Simulation summary

CeZnSbO in P4/nmm, tetragonal (temperature: 300 K) was studied in DFT (r2SCAN), where its κL equals 2.4 W m⁻¹ K⁻¹, its phonon thermal conductivity of the isotopically pure crystal equals 2.4 W m⁻¹ K⁻¹, its lattice thermal conductivity at a grain size of 100 nm equals 1.9 W m⁻¹ K⁻¹, its thermal diffusivity α (lattice only) equals 1.3 mm²/s, its volumetric heat capacity at constant volume equals 1.85 MJ/(m³ K) and its anharmonic phonon linewidth as a percentage of phonon frequency (weighted by heat capacity) equals 3.9. Within r2SCAN+U and HSE06, ZnMnSiO4 in Cmcm is found to have a highest LO frequency of the IR-active modes of 1020 cm-1. SmTiO3Cl in C2/m, monoclinic was studied in hybrid DFT (HSE06), where its electronic dielectric constant equals 4.03, its index of refraction equals 2.01, its Δn equals 0.090, its sub-gap reflectivity R equals 0.112 and its electronic polarisability equals 11.2 Å³ per formula unit. perovskite BiRhO3 was studied in DFT (r2SCAN), where its vibrational Helmholtz free energy at 50 K equals 56 meV per atom, its vibrational Helmholtz free energy at 100 K equals 53 meV per atom, its vibrational Helmholtz free energy at 200 K equals 41 meV per atom, its vibrational Helmholtz free energy at 298 K equals 21 meV per atom, its vibrational Helmholtz free energy at 600 K equals -80 meV per atom and its vibrational Helmholtz free energy at 1000 K equals -270 meV per atom.